RhPtP [Pcca, orthorhombic]; DFT (r2SCAN); mean atoms-in-molecules (AIM) charge on Rh: -0.01 e; mean atoms-in-molecules (AIM) charge on Pt: -0.18 e; mean atoms-in-molecules (AIM) charge on P: 0.20 e
Cu2Ge [Pnma, orthorhombic]; DFT (r2SCAN); mean atoms-in-molecules (AIM) charge on Cu: 0.04 e; mean atoms-in-molecules (AIM) charge on Ge: -0.09 e
BaTeO3 [P21/c]; DFT (r2SCAN); mean atoms-in-molecules (AIM) charge on Ba: 1.65 e; mean atoms-in-molecules (AIM) charge on Te: 2.23 e; mean atoms-in-molecules (AIM) charge on O: -1.29 e
SrAg2In2 [I4/mmm, tetragonal]; DFT (r2SCAN); mean atoms-in-molecules (AIM) charge on Sr: 1.43 e; mean atoms-in-molecules (AIM) charge on Ag: -0.73 e; mean atoms-in-molecules (AIM) charge on In: 0.01 e
ZnGaBi [F-43m, cubic]; DFT (r2SCAN); mean atoms-in-molecules (AIM) charge on Zn: 0.10 e; mean atoms-in-molecules (AIM) charge on Ga: 0.09 e; mean atoms-in-molecules (AIM) charge on Bi: -0.19 e
CoNi2 [Pnma, orthorhombic]; DFT (r2SCAN); mean atoms-in-molecules (AIM) charge on Co: 0.18 e; mean atoms-in-molecules (AIM) charge on Ni: -0.09 e
Li2ZnSiTe4 [I-4, tetragonal]; r2SCAN+rVV10; mean atoms-in-molecules (AIM) charge on Li: 0.87 e; mean atoms-in-molecules (AIM) charge on Zn: 0.59 e; mean atoms-in-molecules (AIM) charge on Si: 0.97 e; mean atoms-in-molecules (AIM) charge on Te: -0.83 e
La2Sc3Rh2 [C2/m, monoclinic]; DFT (r2SCAN); mean atoms-in-molecules (AIM) charge on La: 0.76 e; mean atoms-in-molecules (AIM) charge on Sc: 1.09 e; mean atoms-in-molecules (AIM) charge on Rh: -2.39 e
Ag4ScF7 [C2/m]; DFT (r2SCAN); mean atoms-in-molecules (AIM) charge on Ag: 0.76 e; mean atoms-in-molecules (AIM) charge on Sc: 2.24 e; mean atoms-in-molecules (AIM) charge on F: -0.76 e
Ni3Pt2Cu [C2/m, monoclinic]; DFT (r2SCAN); mean atoms-in-molecules (AIM) charge on Ni: 0.24 e; mean atoms-in-molecules (AIM) charge on Pt: -0.52 e; mean atoms-in-molecules (AIM) charge on Cu: 0.33 e
C12H13N5O2S [P-1, triclinic]; r2SCAN+rVV10; mean atoms-in-molecules (AIM) charge on C: 0.48 e; mean atoms-in-molecules (AIM) charge on H: 0.16 e; mean atoms-in-molecules (AIM) charge on O: -1.20 e; mean atoms-in-molecules (AIM) charge on N: -1.10 e; mean atoms-in-molecules (AIM) charge on S: 0.06 e
Ca2LaInTe4 [P2/m, monoclinic]; r2SCAN+rVV10; mean atoms-in-molecules (AIM) charge on Ca: 1.47 e; mean atoms-in-molecules (AIM) charge on La: 1.74 e; mean atoms-in-molecules (AIM) charge on In: 0.50 e; mean atoms-in-molecules (AIM) charge on Te: -1.30 e
CoFeS3 [Cmc21, orthorhombic]; DFT (r2SCAN); mean atoms-in-molecules (AIM) charge on Co: 0.63 e; mean atoms-in-molecules (AIM) charge on Fe: 0.83 e; mean atoms-in-molecules (AIM) charge on S: -0.49 e
LaWN3 [Amm2, orthorhombic]; DFT (r2SCAN); mean atoms-in-molecules (AIM) charge on La: 2.01 e; mean atoms-in-molecules (AIM) charge on W: 2.58 e; mean atoms-in-molecules (AIM) charge on N: -1.53 e
Ba2MgIn [Cmcm, orthorhombic]; DFT (r2SCAN); mean atoms-in-molecules (AIM) charge on Ba: 0.99 e; mean atoms-in-molecules (AIM) charge on Mg: 0.46 e; mean atoms-in-molecules (AIM) charge on In: -2.44 e
NaNpO2(OH)2 [P212121, orthorhombic]; r2SCAN+U; mean atoms-in-molecules (AIM) charge on Na: 0.89 e; mean atoms-in-molecules (AIM) charge on Np: 2.73 e; mean atoms-in-molecules (AIM) charge on O: -1.20 e; mean atoms-in-molecules (AIM) charge on H: 0.59 e
Ti4Ir2Pt3 [C2/m, monoclinic]; DFT (r2SCAN); mean atoms-in-molecules (AIM) charge on Ti: 1.51 e; mean atoms-in-molecules (AIM) charge on Ir: -1.21 e; mean atoms-in-molecules (AIM) charge on Pt: -1.22 e
Ti2Nb3Zn2 [C2/m, monoclinic]; DFT (r2SCAN); mean atoms-in-molecules (AIM) charge on Ti: 0.94 e; mean atoms-in-molecules (AIM) charge on Nb: -0.14 e; mean atoms-in-molecules (AIM) charge on Zn: -0.73 e
Fe2CoAlC [P4/mmm, tetragonal]; DFT (r2SCAN); mean atoms-in-molecules (AIM) charge on Fe: 0.07 e; mean atoms-in-molecules (AIM) charge on Co: -0.13 e; mean atoms-in-molecules (AIM) charge on Al: 1.34 e; mean atoms-in-molecules (AIM) charge on C: -1.35 e
Rb3ICl2 [P-3m1, trigonal]; r2SCAN+rVV10; mean atoms-in-molecules (AIM) charge on Rb: 0.84 e; mean atoms-in-molecules (AIM) charge on I: -0.81 e; mean atoms-in-molecules (AIM) charge on Cl: -0.86 e
BaMg4Ga2 [Cmmm, orthorhombic]; DFT (r2SCAN); mean atoms-in-molecules (AIM) charge on Ba: 1.16 e; mean atoms-in-molecules (AIM) charge on Mg: 0.81 e; mean atoms-in-molecules (AIM) charge on Ga: -2.19 e
BaNiPdO4 [Imma, orthorhombic]; r2SCAN+U; mean atoms-in-molecules (AIM) charge on Ba: 1.55 e; mean atoms-in-molecules (AIM) charge on Ni: 1.28 e; mean atoms-in-molecules (AIM) charge on Pd: 1.42 e; mean atoms-in-molecules (AIM) charge on O: -1.06 e
ThNiSi [I41md, tetragonal]; DFT (r2SCAN); mean atoms-in-molecules (AIM) charge on Th: 1.74 e; mean atoms-in-molecules (AIM) charge on Ni: -0.89 e; mean atoms-in-molecules (AIM) charge on Si: -0.85 e
SmMn6Sn6 [P6/mmm, hexagonal]; DFT (r2SCAN); mean atoms-in-molecules (AIM) charge on Sm: 1.39 e; mean atoms-in-molecules (AIM) charge on Mn: 0.32 e; mean atoms-in-molecules (AIM) charge on Sn: -0.55 e